First-principles data

When a Co substitutional in Si (silicon) (charge -1, spin 1, about Cs symmetry, nucleus: Si with 1 Co at 2.33 Å and 3 Si at 2.34 to 2.37 Å, 2.33 Å from the atom with the most spin) is calculated with r2SCAN on HSE06 geometries, the net spin on the atom (in its Voronoi cell) is -0.045 electrons.
When BuNH2 adsorbed on amorphous SiO2 with 2.1 OSiMe3 and 2.1 OH per nm² (coverage 0.69 per nm², intact) is calculated with r2SCAN+rVV10 (remark: distant slab atoms move, so it may depend on the cell's size; one small patch, and a learned potential made the glass; the surface is metastable, as it has a lower form), the shortest hydrogen bond (O-H···N, from the surface's H to the acceptor) is 1.58 Å and the largest change in C-N bond length on adsorption is 0.011 Å.
When the interstitial H-H pair in Ru (ruthenium) [P6₃/mmc] (96-site supercell, 4.70 Å apart, sharing no host neighbours, each H beside 6 Ru) is calculated with r²SCAN (remark: not checked against measurements), the binding energy (positive if they attract) is -0.005 eV.
We ran PBE0-D3(BJ)/SMD//B3LYP-D4 on Si–N bond cleavage in the silicon nitride cluster model Si(NH₂)₃-NH₂ by HF with H₃PO₄ in aqueous solution (3 further explicit waters, etchant at 1 mol/L, its parts already together, associative path) (remark: this method missed its lab check) and found that its Gibbs energy of the reactant complex relative to the separated reactants (25 °C) is -46.0 kJ/mol, its Gibbs energy of the first transition state relative to the separated reactants (Si-F forms, 25 °C) is -12.1 kJ/mol, its Gibbs energy of the first intermediate relative to the separated reactants (adduct, 25 °C) is -98.5 kJ/mol, its Gibbs energy of the second intermediate relative to the separated reactants (adduct, 25 °C) is -90.4 kJ/mol, its Gibbs energy of the third transition state relative to the separated reactants (Si-O forms and H transfer, 25 °C) is -63.8 kJ/mol and its Gibbs energy of the third intermediate relative to the separated reactants (adduct, 25 °C) is -139.3 kJ/mol.
We ran r2SCAN+rVV10 on a T-phase (P42/nmc) HfO₂ (100) film with 6 layers of metal ions and vacuum on both sides (indexed on a 3.6 × 3.6 × 5.2 Å cell, bare) (remark: not checked against measurements; the film left that phase as it relaxed, and what it became depends on the search) and found that its spacing between cation layers 1 and 2 (counted from the surface, mean of both faces) is 1.149 Å, its spacing between cation layers 2 and 3 (counted from the surface, mean of both faces) is 2.499 Å and its spacing between cation layers 3 and 4 (counted from the surface, mean of both faces) is 1.256 Å.
When Pca2₁ HfO₂ with 12.5% Nb on cation sites and 6.25% N on anion sites (stress-free, one quasi-random Hf28Nb4O60N4 cell, uniform polarization reversal through the tetragonal structure) is calculated with r²SCAN (remark: not checked against measurements; the tetragonal structure is distorted), the switching barrier is 72.3 meV per formula unit, the energy of the reversed state relative to the start, with the dopants left in place is 2.5 meV per formula unit and the spontaneous polarization (half the charge switched along c) is 52.5 μC/cm².
We ran r²SCAN on an O atom (bonded to 2 In, 1 Ga and 1 Zn; 3.97 Å from the defect) at interstitial H (charge -1; as a hydroxyl; nearest metals In at 2.6 Å, In at 2.6 Å, In at 3.2 Å, Ga at 3.3 Å and Zn at 3.7 Å) in amorphous In-Ga-Zn oxide (In:Ga:Zn = 3:1:1) (remark: such values missed their lab check; a learned potential made the glass; metals trap two of the electrons, and in HSE06 such forms are almost never as stable as charge +1; the sign means little, as η is near 1) and found that its quadrupole coupling C_Q of ¹⁷O is -1.86 MHz and its field-gradient asymmetry η is 0.98.
When FE BaTiO₃ (tetragonal, P4mm, (001) orientation) contacted on both sides by TiC(001) electrodes shorted together (17 cation planes thick, ending in TiO2, rock-salt TiC strained to fit the film, abrupt single-domain model) is calculated with LDA on r2SCAN+rVV10 geometries (remark: the same calculation in HSE06 missed its lab check; the electrode is strained by up to 8.2%; carriers spilled into the film in r2SCAN+rVV10, so barriers and fields reflect a pinned band edge, not the interface), the electron barrier (interface that the polarization points away from) is 0.52 eV, the electron barrier (interface that the polarization points toward) is -0.18 eV, the hole barrier (interface that the polarization points away from) is 1.23 eV and the hole barrier (interface that the polarization points toward) is 1.94 eV.